| Compound | Method | Remark | Metal gate effective work function [eV] |
|---|---|---|---|
| InTa gate on HfO₂ | r2SCAN | a learned potential made the glass; this method failed a lab check: effective work function on HfO₂ | 4.05 |
| CaIr on amorphous HfO2 | r2SCAN | a learned potential made the glass; this method failed a lab check: effective work function on HfO₂ | 3.36 |
| IrLa gate on Al₂O₃ | r2SCAN | a learned potential made the glass; this method failed a lab check: effective work function on HfO₂ | 3.40 |
| AlPd gate on ZrO₂ | r2SCAN | a learned potential made the glass; this method failed a lab check: effective work function on HfO₂ | 3.92 |
| Co on amorphous HfO2 | r2SCAN | a learned potential made the glass; this method failed a lab check: effective work function on HfO₂ | 4.29 |
| AlCa gate on HfSiO₄ | r2SCAN | a learned potential made the glass; this method failed a lab check: effective work function on HfO₂ | 3.47 |
| La₃Au gate on HfO₂ | r2SCAN | a learned potential made the glass; this method failed a lab check: effective work function on HfO₂ | 3.26 |
| Ca₃Au gate on ZrO₂ | r2SCAN | a learned potential made the glass; this method failed a lab check: effective work function on HfO₂ | 3.59 |